NH₂O⁻-induced Si–Si cleavage of SiH₂(SiH₃)-SiH₃ in water (cluster model for Si), 3 additional explicit water molecules, 1 M etchant, associative mechanism | ωB97M-V/C-PCM//B3LYP-D4 (remark: this method missed its lab check) | Gibbs free energy of the product complex relative to the separated reactants at 25 °C: -69.1 kJ/mol
Si–Ge bond cleavage in Si(GeH₃)(OH)₂-GeH₃ (SiGe cluster model) by two HF molecules in aqueous solution, with 3 extra water molecules treated explicitly, 1 mol L⁻¹ preassembled etchant, via an associative pathway | ωB97M-V/C-PCM//B3LYP-D4 (remark: this method missed its lab check) | Gibbs free energy of the product complex relative to the separated reactants at 25 °C: -94.1 kJ/mol